Simulation summary

(110) vacancy-ordered double perovskite cesium tin(IV) iodide surface, top layer a half layer of I, then Cs2SnI2 by r2SCAN+rVV10 → surface formation energy 0.17 J m⁻²
(01-12) Fe3VZr2 surface (space group R-3m), top layer a half layer of VFe, then Zr by r2SCAN → work function 3.78 eV
andalusite (Al2SiO5), Ti dopant on an Al site, atomic position 4e: 0, 0, 0.24 by r2SCAN with HSE06 band edges → transition level ε(0/+) measured from the VBM 3.95 eV, transition level ε(0/+) measured down from the CBM 2.88 eV, transition level ε(−/0) measured from the VBM 6.01 eV, transition level ε(−/0) measured down from the CBM 0.82 eV
YFe0.75V0.25O3 (space group Pnma), random-alloy phase by HSE06 → computed energy band gap 2.30 eV
HgCuAgGeS4 (space group I-4), Sr dopant on an Ag site by DD-RSH-CAM → transition level ε(0/+) measured from the VBM 1.34 eV, transition level ε(0/+) measured down from the CBM 0.00 eV
α-alumina (space group R-3c), H dopant on an O site by r2SCAN with HSE06 band edges (remark: further charges may be stable) → transition level ε(0/+) measured from the VBM 7.04 eV, transition level ε(0/+) measured down from the CBM 1.05 eV, transition level ε(−/0) measured from the VBM 7.16 eV, transition level ε(−/0) measured down from the CBM 0.93 eV
Co3ErSi2 (space group Imma), neutral Er-site vacancy, Er-rich conditions by r2SCAN → E_f (unrelaxed) 5.41 eV, change in total magnetic moment excluding 4f moments 0.0 μB
arsenopyrite-type RuSbS, S-site vacancy by r2SCAN with HSE06 band edges (remark: further charges may be stable) → no. of unpaired e⁻ (charge 0) 0.00, no. of unpaired e⁻ (charge -1) 1, no. of unpaired e⁻ (charge -2) 0.00
monoclinic wolframite scandium niobate, H interstitial by r2SCAN with HSE06 band edges (remark: further charges may be stable) → no. of unpaired e⁻ (charge +1) 0.00, no. of unpaired e⁻ (charge 0) 1
(111) V2Gd2O7 surface (space group Fd-3m), top layer 3 O, then GdV3 by r2SCAN → work function 3.16 eV
(111) Mg3La surface (space group Fm-3m), top layer La, then Mg and, on the other side, top layer Mg, then Mg and Mg by r2SCAN → mean specific surface energy 1.00 J m⁻², average tensile surface stress (τ_11 + τ_22)/2 1.0 N/m
BN (space group F-43m), C on N's site next to a vacancy of B by HSE06 (remark: C_N–v_B(-3) may not be converged; C_N–v_B can rearrange into a lower defect; v_B(-3) may not be converged) → association energy for E_F at the CBM (energy cost of separating the pair) -3.13 eV